Computed values

crystal & symmetry & case & experiment & theory & result \\
\hline
orthorhombic Hf2WTiO8 & Cmm2, No. 35 & -3.6% strain along the [001] axis, no transverse cell relaxation & - & PET-OMat-S (machine-learned potential) & total energy per atom referenced to zero strain 20.97 meV per atom; uniaxial stress (tension positive) -15.60 GPa \\
orthorhombic hydrogen & Cmmm, No. 65 & - & H2 (hexagonal, P63/mmc): density 0.089 g/cm³ & rev-vdW-DF2 & ρ 0.119 g/cm^3; ⟨dNN⟩ 0.750 angstrom; shortest H nearest-neighbor distance 0.750 angstrom \\
rhombohedral Al4NPAs2 & R3m, No. 160 & - & - & vdW-DF-cx & calculated energy band gap 0.00 eV \\
CrTiCN & R3m & -3% biaxial strain in the (0001) plane & - & PBEsol & cell length a 2.871 angstrom; c-axis length 14.44 angstrom; ρ 6.088 g/cm^3; ⟨dNN⟩ 2.015 angstrom; minimum first-shell distance around N 2.061 angstrom; d_max from N to its first coordination shell 2.082 angstrom \\